Calculated properties

RuTiBa2O6 (space group P4/mmm)
functional: MACE-MPA-0 (machine-learned potential)
second-order elastic constant C44: 89.82 GPa
largest normal-mode wavenumber at the simulation cell's Brillouin-zone center: 560.5 cm-1
VRH Poisson's ratio: 0.290
polycrystalline P-wave velocity: 6.435 km s⁻¹
shear sound speed (polycrystalline): 3.501 km s⁻¹
θD from the mean sound velocity: 490.8 K

SnMg4Si3N8 (space group P3m1)
functional: MACE-MPA-0 (machine-learned potential)
second-order elastic constant C44: 43.55 GPa
largest normal-mode wavenumber at the simulation cell's Brillouin-zone center: 959.5 cm-1
energy relative to the composition-weighted average of MgSiN2 and MgSnN2 in their P3m1 forms: -17.38 meV atom⁻¹
VRH Poisson's ratio: 0.337
polycrystalline P-wave velocity: 7.324 km s⁻¹
shear sound speed (polycrystalline): 3.633 km s⁻¹

CsLiCl2 (space group P4/nmm)
functional: PET-OMat-S (machine-learned potential)
second-order elastic constant C44: 4.69 GPa
VRH Poisson's ratio: 0.329

AlCuCo (space group I4mm)
functional: PET-OMat-S (machine-learned potential)
second-order elastic constant C44: 114.0 GPa
VRH Poisson's ratio: 0.305
polycrystalline P-wave velocity: 5.921 km s⁻¹
shear sound speed (polycrystalline): 3.133 km s⁻¹
θD from the mean sound velocity: 456.2 K

InAl2GaO6 (space group R3)
functional: SevenNet-l3i5 (machine-learned potential)
second-order elastic constant C44: 82.64 GPa
largest normal-mode wavenumber at the simulation cell's Brillouin-zone center: 670.2 cm-1
energy relative to the composition-weighted average of InAl3O6 and InGa3O6 in their R3 forms: 10.05 meV atom⁻¹
VRH Poisson's ratio: 0.297
polycrystalline P-wave velocity: 7.614 km s⁻¹
shear sound speed (polycrystalline): 4.088 km s⁻¹

CuPtCo (space group P3m1)
functional: EAM (force field)
second-order elastic constant C44: 44.76 GPa
VRH Poisson's ratio: 0.365
polycrystalline P-wave velocity: 4.085 km s⁻¹
shear sound speed (polycrystalline): 1.881 km s⁻¹
θD from the mean sound velocity: 272.4 K

rorisite (CaFCl) (space group P4/nmm)
functional: r²SCAN
second-order elastic constant C44: 33.28 GPa
VRH Poisson's ratio: 0.280
polycrystalline P-wave velocity: 5.555 km s⁻¹
shear sound speed (polycrystalline): 3.069 km s⁻¹
θD from the mean sound velocity: 394.9 K

Al5P4As (space group R3m)
functional: SevenNet-l3i5 (machine-learned potential)
second-order elastic constant C44: 34.00 GPa
VRH Poisson's ratio: 0.295
estimated Vickers hardness (empirical correlation): 5.940 GPa
polycrystalline P-wave velocity: 7.206 km s⁻¹
shear sound speed (polycrystalline): 3.886 km s⁻¹
θD from the mean sound velocity: 466.1 K

Ga3Al2As2Sb3 (space group R3m)
functional: PET-MAD-S 1.6 (machine-learned potential)
second-order elastic constant C44: 31.28 GPa

AlMo2N3 (space group R32)
functional: PET-OMat-S (machine-learned potential)
second-order elastic constant C44: 113.4 GPa
largest normal-mode wavenumber at the simulation cell's Brillouin-zone center: 670.9 cm-1
VRH Poisson's ratio: 0.334
polycrystalline P-wave velocity: 7.754 km s⁻¹
shear sound speed (polycrystalline): 3.869 km s⁻¹
θD from the mean sound velocity: 604.7 K

NbTaN2 (space group P-6m2)
functional: PET-OMat-S (machine-learned potential)
second-order elastic constant C44: 183.8 GPa

Ti4TaC5 (space group R-3m)
functional: PET-MAD-S 1.6 (machine-learned potential)
second-order elastic constant C44: 190.4 GPa
VRH Poisson's ratio: 0.209

HfSiC2 (space group R3m)
functional: PET-MAD-S 1.6 (machine-learned potential)
second-order elastic constant C44: 31.75 GPa
VRH Poisson's ratio: 0.325
polycrystalline P-wave velocity: 5.747 km s⁻¹
shear sound speed (polycrystalline): 2.927 km s⁻¹
θD from the mean sound velocity: 414.2 K

Pb3S2Se (space group P-3m1)
functional: PBEsol
second-order elastic constant C44: 50.36 GPa
VRH Poisson's ratio: 0.267
polycrystalline P-wave velocity: 3.553 km s⁻¹
shear sound speed (polycrystalline): 2.004 km s⁻¹
θD from the mean sound velocity: 222.8 K

GaInPt (space group F-43m)
functional: PBE
second-order elastic constant C44: 22.16 GPa
VRH Poisson's ratio: 0.395
polycrystalline P-wave velocity: 3.477 km s⁻¹
shear sound speed (polycrystalline): 1.446 km s⁻¹
θD from the mean sound velocity: 177.9 K

CoPdNi (space group P3m1)
functional: EAM (force field)
second-order elastic constant C44: 49.02 GPa

CoSrO2 (space group P3121)
functional: PET-OMat-S (machine-learned potential)
second-order elastic constant C44: 26.68 GPa
largest normal-mode wavenumber at the simulation cell's Brillouin-zone center: 565.9 cm-1
VRH Poisson's ratio: 0.370
polycrystalline P-wave velocity: 5.114 km s⁻¹
shear sound speed (polycrystalline): 2.323 km s⁻¹
θD from the mean sound velocity: 311.1 K

IrSnO4 (space group I41md)
functional: MACE-MPA-0 (machine-learned potential)
second-order elastic constant C44: 82.73 GPa
VRH Poisson's ratio: 0.329
polycrystalline P-wave velocity: 5.776 km s⁻¹
shear sound speed (polycrystalline): 2.917 km s⁻¹
θD from the mean sound velocity: 426.0 K

CoPtPdNi (space group P4mm)
functional: PET-OMat-S (machine-learned potential)
second-order elastic constant C44: 106.4 GPa
VRH Poisson's ratio: 0.289
polycrystalline P-wave velocity: 4.641 km s⁻¹
shear sound speed (polycrystalline): 2.527 km s⁻¹
θD from the mean sound velocity: 354.2 K

SnAlAu2 (space group P-6m2)
functional: SevenNet-0 (machine-learned potential)
remark: doubtful: it relaxed to a cell whose proportions differ from the given one's by over 8%
second-order elastic constant C44: 11.65 GPa

HfZrTi2W8 (space group P3m1)
functional: PET-MAD-S 1.6 (machine-learned potential)
second-order elastic constant C44: 82.19 GPa

AlIn4As5 (space group I-4m2)
functional: PBEsol
second-order elastic constant C44: 37.11 GPa
VRH Poisson's ratio: 0.292
estimated Vickers hardness (empirical correlation): 4.254 GPa
polycrystalline P-wave velocity: 4.259 km s⁻¹
shear sound speed (polycrystalline): 2.310 km s⁻¹
θD from the mean sound velocity: 255.6 K

Ga4InAs5 (space group I-4)
functional: SevenNet-0 (machine-learned potential)
second-order elastic constant C44: 27.56 GPa
VRH Poisson's ratio: 0.309
estimated Vickers hardness (empirical correlation): 3.516 GPa

InGa3Al2N6 (space group P-4m2)
functional: SevenNet-l3i5 (machine-learned potential)
second-order elastic constant C44: 120.6 GPa

B4N2PAs (space group P3m1)
functional: SevenNet-0 (machine-learned potential)
remark: doubtful: it relaxed to a cell whose proportions differ from the given one's by over 8%
second-order elastic constant C44: 90.53 GPa
VRH Poisson's ratio: 0.365
estimated Vickers hardness (empirical correlation): 14.40 GPa
polycrystalline P-wave velocity: 10.46 km s⁻¹
shear sound speed (polycrystalline): 4.829 km s⁻¹
θD from the mean sound velocity: 779.0 K

InCuAg2 (space group P3m1)
functional: PET-OMAD-S (machine-learned potential)
second-order elastic constant C44: 38.67 GPa
VRH Poisson's ratio: 0.378
polycrystalline P-wave velocity: 3.727 km s⁻¹
shear sound speed (polycrystalline): 1.651 km s⁻¹
θD from the mean sound velocity: 216.3 K

Sb2Ge2Se5 (space group P-3m1)
functional: LDA
remark: doubtful
second-order elastic constant C44: 42.10 GPa
VRH Poisson's ratio: 0.220

chalcopyrite CdGeAs2
functional: LDA
second-order elastic constant C44: 41.56 GPa
VRH Poisson's ratio: 0.291
polycrystalline P-wave velocity: 4.323 km s⁻¹
shear sound speed (polycrystalline): 2.345 km s⁻¹
θD from the mean sound velocity: 268.9 K
observed: C44 = 43.2 GPa (single crystal), Poisson's ratio = 0.32, longitudinal speed of sound = 3.78 km/s, Debye temperature = 257 K (chalcopyrite, 4.2 K, from elastic constants)

ZnSiO3 (space group R32)
functional: rigid-ion Morse (force field)
second-order elastic constant C44: 44.16 GPa
VRH Poisson's ratio: 0.349
polycrystalline P-wave velocity: 7.780 km s⁻¹
shear sound speed (polycrystalline): 3.744 km s⁻¹
θD from the mean sound velocity: 603.5 K

GaInSSe (space group R3m)
functional: MACE-MPA-0+D3(BJ) (machine-learned potential)
second-order elastic constant C44: 13.95 GPa
VRH Poisson's ratio: 0.257

CoCuAl2 (space group P4/mmm)
functional: PET-OMat-S (machine-learned potential)
second-order elastic constant C44: 111.3 GPa
VRH Poisson's ratio: 0.296
polycrystalline P-wave velocity: 6.230 km s⁻¹
shear sound speed (polycrystalline): 3.355 km s⁻¹
θD from the mean sound velocity: 481.3 K

Co6Ir (space group R-3)
functional: PET-OMat-S (machine-learned potential)
second-order elastic constant C44: 78.84 GPa
VRH Poisson's ratio: 0.257
polycrystalline P-wave velocity: 5.028 km s⁻¹
shear sound speed (polycrystalline): 2.874 km s⁻¹
θD from the mean sound velocity: 421.4 K